We ran r²SCAN+D4 on ordered Mg0.75Hg0.25S (P-43m) (at 4 GPa) and found that its cell volume per atom is 22 Å3/atom.

When CrAlH6 (R-3) is calculated with HSE12s, the min. optical phonon freq. at Γ (imag. as negative) is 298.4 cm^-1.

We ran r²SCAN+SOC on AlHf2C MAX phase and found that its N(E) within ~0.2 eV of EF is 0.284 states/eV per atom.

We ran r²SCAN+rVV10 on ordered TiSe1.75S0.25 (Cm) and found that its E_form is -1.3 eV per atom.

We ran DFT (r2SCAN) on Ni4MoReTi6 (I4/mmm) and found that its ρ is 7.911 g/cm^3, its nearest-neighbor distance averaged over all atoms is 2.613 Å, its lattice constant a is 4.393 Å, its length of lattice vector c is 17.49 Å, its mean nearest-neighbour (NN) distance of molybdenum for a coordination number of 8 is 2.649 Å and its mean nearest-neighbour (NN) distance of rhenium for a coordination number of 8 is 2.649 Å.

We ran DFT (PBEsol) on Ni2CoPt6Mg3 (C2/m) and found that its cell volume per atom is 14 Å3/atom.

When Hf2TaCN2 (I4mm) (on the lattice of Hf2ZrCN2) is calculated with DFT (r2SCAN), the nearest-neighbor distance averaged over all atoms is 2.249 Å and the ⟨dNN⟩ (Ta site, 6-fold coordination) is 2.285 Å.

When Pt2ZrS2Te4 (P3m1) (at 1 GPa) is calculated with r²SCAN+rVV10, the lattice constant a is 3.834 Å, the length of lattice vector c is 16.65 Å, the ρ is 8.275 g/cm^3, the nearest-neighbor distance averaged over all atoms is 2.663 Å, the minimum distance from Te to its nearest neighbors is 2.643 Å and the maximum distance from Te to its first-shell neighbors is 2.876 Å.

We ran RS-DDH on Li2CdSnS4 (I-42m) (+1.5% biaxial strain in the (001) plane) and found that its calculated VBM–CBM gap is 3.3 eV. As measured, unstrained Li2CdSnS4 (Pmn21) has an optical gap of 3.26 eV (diffuse-reflectance spectroscopy).

When In2CdSiAs4 (I-42m) is calculated with DFT (r2SCAN), the direction-averaged hole mass mh (harmonic mean) is 0.122 m_e.

We ran MS1 on InYGe2O7 (C2) and found that its direction-averaged hole mass mh (harmonic mean) is 1.430 m_e.

We ran PET-OMat-S (machine-learned potential) on Ga5PAsSb3 (R3m) and found that its E_form is -0.2 eV per atom.

We ran DFT-LDA on TiZrBa2N4 (P4mm) (+2.4% biaxial strain in the (001) plane) and found that its cell volume per atom is 17 Å3/atom.

We ran hybrid DFT (HSE06) on Ba2InO3F (P4/nmm) and found that its lattice constant a is 4.172 Å, its length of lattice vector c is 13.95 Å, its ρ is 6.245 g/cm^3 and its nearest-neighbor distance averaged over all atoms is 2.339 Å.

When Sn3Si2Ge (Imm2) (-1.5% biaxial strain in the (001) plane) is calculated with hybrid DFT (HSE06), the calculated minimum vertical band gap is 0.996 eV, the elastic strain energy is 4.547 meV/atom and the half-trace of the in-plane stress tensor (compression negative) is -1.775 GPa.

When ZnW2O4 (Fd-3m) (-0.75% biaxial strain in the (111) plane) is calculated with hybrid DFT (HSE06), the N(E) within ~0.4 eV of EF is 0.291 states/eV per atom, the elastic strain energy is 0.485 meV/atom and the half-trace of the in-plane stress tensor (compression negative) is -0.975 GPa.